First-principles data

Within MACE-MPA-0 (machine-learned potential), TiCu (P$\bar{6}$m2) (-2.4% (0001) biaxial strain) is found to have an E$_{strain}$ of 12.14 meV/atom and a mean in-plane normal stress in the tension-positive convention of -6.016 GPa.
NbOI$_2$ (C2) (uniaxial [001] strain of -1%) was studied in LDA (remark: doubtful), where its E$_{strain}$ equals 0.773 meV/atom and its uniaxial stress (tension positive) equals -0.972 GPa.
Within GFN1-xTB (tight binding), Al$_5$P$_4$As (Imm2) (uniaxial [100] strain of -1%) is found to have an E$_{strain}$ of 0.666 meV/atom and a uniaxial stress (tension positive) of -1.008 GPa.
GeTiO$_4$ (P312) (-0.5% (0001) biaxial strain) was studied in rigid-ion Morse (force field) (remark: doubtful), where its E$_{strain}$ equals 0.585 meV/atom and its mean in-plane normal stress in the tension-positive convention equals -0.853 GPa.
Co$_3$NiSi$_8$ (Cmmm) (+1% biaxial strain parallel to (001), zero out-of-plane strain) was studied in PET-MAD-S 1.6 (machine-learned potential), where its E$_{strain}$ equals 2.840 meV/atom and its mean in-plane normal stress in the tension-positive convention equals 3.559 GPa.
Within PBE+D3(BJ), Al$_3$GaAs$_4$ (P$\bar{4}$3m) (-1.5% (111) biaxial strain) is found to have an E$_{strain}$ of 5.454 meV/atom and a mean in-plane normal stress in the tension-positive convention of -2.521 GPa.
MnFe$_2$Pt$_4$Ni$_5$ (Pmm2) (+1% (100) biaxial strain) was studied in SevenNet-l3i5 (machine-learned potential), where its E$_{strain}$ equals 1.312 meV/atom and its mean in-plane normal stress in the tension-positive convention equals 1.600 GPa.
Pb$_5$STe$_4$ (I4/mmm) (-1% (001) biaxial strain) was studied in MACE-MPA-0 (machine-learned potential), where its E$_{strain}$ equals 2.114 meV/atom and its mean in-plane normal stress in the tension-positive convention equals -1.032 GPa.